Simulation summary

transition-state theory on HSE06-D3(BJ)//r2SCAN+rVV10 predicts that the reaction O-H* + MoCl5 → O-MoCl4* + HCl on (101) face of α-cristobalite (SiO2) bearing 4.9 single silanol groups per square nanometer (1.63 nm² supercell, gas pressure 10 Pa) (remark: r2SCAN+rVV10 missed its lab check on sticking probabilities; a higher saddle may lie on the way; includes a surface proton's move) has a base-10 logarithm of the per-site net rate in s⁻¹ at 150 °C, assuming no competing reactions of 4.2, a base-10 logarithm of the per-site net rate in s⁻¹ at 250 °C, assuming no competing reactions of 4.1, a base-10 logarithm of the per-site net rate in s⁻¹ at 350 °C, assuming no competing reactions of 4.1 and a base-10 logarithm of the per-site net rate in s⁻¹ at 450 °C, assuming no competing reactions of 4.1.
LAK on r2SCAN geometries predicts that an O atom (neighbours Ga at 1.88 Å (which has 4 O), Ga at 1.95 Å (4 O), Ga at 2.02 Å (4 O); 1.68 Å from the defect) at an O vacancy (charge +2; the missing O was bonded to 1 In and 2 Ga; nearest metals Ga at 1.9 Å, Ga at 2.0 Å, In at 2.4 Å, Ga at 3.3 Å and Ga at 3.5 Å) in amorphous InGaZnO4 of low density (4.75 g/cm³) (remark: such values missed their lab check; a learned potential made the glass) has a ¹⁷O NMR quadrupolar coupling parameter C_Q of 5.49 MHz and a quadrupole asymmetry parameter η of 0.33.
HSE06 on r2SCAN+rVV10 geometries predicts that a 180° wall with an (010) wall plane in the polar o-phase (Pca2_1) of HfO2 (tetragonal distortion pattern preserved, polar layers offset by half a unit cell, strain perpendicular to the polar axis of -1.5% along a and 0% along b) (remark: not checked against measurements) has an areal energy density of the domain wall of 355.5 mJ/m² and an E_b for whole-wall migration by one step, oxygen staying within its cation tetrahedron of 118.6 mJ/m².
rev-vdW-DF2//r2SCAN+rVV10 gives the reaction MoO2Cl2 → MoOCl2* + O* at a full inhibitor layer of butylphosphonic acid (bound by BuPO3H2 → PC4H10O3* + ½ H2; 5.7 per nm²) on bare (0001) face of ruthenium (simulation cell cross-section 1.57 nm²) (remark: not checked against measurements; includes a rearrangement of the surface; other bonds change too; the inhibitors move aside, over an unknown barrier; the reference layer relaxed to a lower form) an energy of the adsorbed products relative to the separated reactants of -0.31 eV.